Task: estimate the r2SCAN+rVV10 result for InTlGeTe4 (#82).
Answer: G 11.3 GPa and E-modulus 27.9 GPa

Task: estimate the r2SCAN+rVV10 result for RbP4N7 (#62).
Answer: G 96 GPa and E-modulus 235 GPa

Q: What does r2SCAN give for NaLaTe4 (P4/nbm)?
A: The G is 16 GPa and the E-modulus is 41 GPa.

Task: estimate the r2SCAN result for the Lu-Y-Ni compound LuYNi2 (#26).
Answer: G 27 GPa and E-modulus 75 GPa